bare monoclinic HfO2(001), surface Hf atom (bonded to 5 O, and to N of the adsorbate; 0.9 Å below the adsorbate-free surface's top heavy atom) beside intact adsorbed N2O, coverage 0.95 per nm²
functional: HSE06 ΔSCF on r²SCAN+rVV10 geometries
remark: its lab check passed, but had no case like this; the surface is metastable, as it has a lower form; its calibration, in a metal, may not carry over; less sure for a transition metal in a compound
Hf 4f7/2 BE (vs. E_vac of the adsorbate-free surface, one-point calibration to experiment): 22.44 eV